First-principles data

extra O atom at an interstitial site near the amorphous HfO<sub>2</sub>/amorphous SiO<sub>2</sub> interface, z = 6.0 Å into a-HfO<sub>2</sub> (z = 0 at interface 1), nearest bonded atoms 2 O at q = +2 and 3 Hf at q = -2 / HISS (remark: one site in one model; includes a wider rearrangement of the stack; the defect moves or rebonds away from this site; not converged with the cell's size; its depth differs with its charge; the same calculation in HSE06 missed its lab check) / transition level above valence band of amorphous HfO2 (0/-2) 1.99 eV